Calculated properties

- VHgTlCl4 (P21/m, #11): r2SCAN+U+rVV10 Hg-site Vzz 3.69 ×10²¹ V/m², ηQ(Hg) 0.13, magnitude of the Hg quadrupole coupling constant 34.6 MHz, highest pure quadrupole resonance frequency of mercury 17.3 MHz
- La2InSi (Amm2): r²SCAN magnetization M 0.0 μB per atom
- Al3AuTa2 (P63/mmc, #194), 197Au Mössbauer spectrum: r²SCAN nuclear quadrupole splitting of Au 0.62 mm/s, Au-site Vzz 5.82 ×10²¹ V/m², ηQ(Au) 0.00
- SrLa2IrO6 (P21/c), 193Ir Mössbauer spectrum: r²SCAN nuclear quadrupole splitting of Ir -5.02 mm/s, Ir-site Vzz -32.1 ×10²¹ V/m², ηQ(Ir) 0.28
- AuPd4Mn (C2/m, #12): r²SCAN Au-site Vzz 8.29 ×10²¹ V/m², ηQ(Au) 0.42
- Cu5Pd6Ni (Cmmm, #65): r²SCAN mean Bader atomic volume of nickel 10.7 Å3, mean Bader atomic volume of palladium 15.6 Å3, mean Bader atomic volume of copper 10.9 Å3
- FeW3V4 (P4/mmm, #123): r2SCAN + SOC magnetocrystalline anisotropy coefficient -2.13 MJ/m³, magnetocrystalline anisotropy (MCA) -0.50 meV per magnetic atom
- MoCr3Rh4 (I4/mmm): r²SCAN ΔE_hull 40 meV/atom
- W3MoSe8 (P-6m2), electrons: r2SCAN + SOC (remark: The undoped crystal's own electrons and holes change the coefficient by 10 μV/K or more up to 10¹⁸ per cm³ at 900 K, and the second set's often at heavier doping and lower temperature too. Those values hang on the gap, and on giving electrons and holes the same relaxation time. r2SCAN usually makes a gap too narrow. HSE06 gives these bands a gap of 1.31 eV) maximum PF/τ at 300 K 16 ×10¹⁰ W/(m K² s), maximum PF/τ at 600 K 33 ×10¹⁰ W/(m K² s), maximum PF/τ at 900 K 51 ×10¹⁰ W/(m K² s)
- Cu2CdGeTeS3 (Cm): r²SCAN Cu a-axis RMS displacement at 298 K 0.131 Å, root-mean-square displacement of copper atoms along b at 298 K 0.131 Å, rms displacement of Cu along c at 298 K 0.130 Å, Cd a-axis RMS displacement at 298 K 0.119 Å, root-mean-square displacement of cadmium atoms along b at 298 K 0.124 Å, rms displacement of Cd along c at 298 K 0.130 Å
- Pt2Pd9Sb (P4/mmm, #123): r²SCAN Pt-site Vzz -2.50 ×10²¹ V/m², ηQ(Pt) 0.00
- AgMoS2O8 (C2/m, #12): r2SCAN+U calculated direct gap Eg^dir 4.02 eV
- Sn2YLa9 (P4/mmm, #123): r²SCAN Y-site Vzz -1.88 ×10²¹ V/m², ηQ(Y) 0.00
- SnPtSe (Pca21, #29), N_Se center: HSE (0/-1) thermodynamic transition level above the valence band edge 0.46 eV, (0/-1) thermodynamic transition level below the conduction band edge 0.19 eV
- CsB3O5 (P212121), at 300 K: r²SCAN κL ∥ b (within one 100 nm grain) 1.8 W m⁻¹ K⁻¹
- rhombohedral perovskite AlBiO3, Sn_Bi center, in the growth regime where the defect forms most readily: r2SCAN with HSE06 band edges ΔEf(q = +1) with the Fermi energy at the VBM -0.49 eV
- LaIrPtIn5 (Imm2): r²SCAN magnitude of the Ir quadrupole coupling constant 95.4 MHz, highest pure quadrupole resonance frequency of iridium 48.5 MHz, Pt-site Vzz 5.02 ×10²¹ V/m², ηQ(Pt) 0.21
- Y3AuSn3 (C2/m): r²SCAN Au-site Vzz 7.34 ×10²¹ V/m², ηQ(Au) 0.41, magnitude of the Au quadrupole coupling constant 97.1 MHz, highest pure quadrupole resonance frequency of gold 49.9 MHz
- β-Al2SrO4 (P63, #173), Si_Al center, 6c site at fractional coordinates (0.02, 0.34, 0.7), growth optimized for forming this defect: r2SCAN with HSE06 band edges midgap formation energy -0.91 eV
- NpPmLi2O6 (R-3, #148): r²SCAN (remark: 4f levels left out) formation energy per atom including spin-orbit coupling -2.878 eV per atom
- C12H13Cl3N4O (P-1, #2): r2SCAN+rVV10 shifted to the HSE06 gap Abbe number Vd 5.3
- AuRbCl2 (R-3m, #166): r2SCAN+rVV10 Au-site Vzz -39.7 ×10²¹ V/m², ηQ(Au) 0.00
- Ta3Ba–a-SiO2 interface: r²SCAN (remark: a learned potential made the glass; the effective work function missed its lab check) ideal work of separation with unrelaxed surfaces 1.519 J/m^2
- NaEuMnH6 (F-43m): r2SCAN+U paramagnetic Curie temperature θp -11 K